At the HSE06 level, tetragonal La2NAs [No. 129] shows a calculated minimum direct energy gap of 0.345 eV.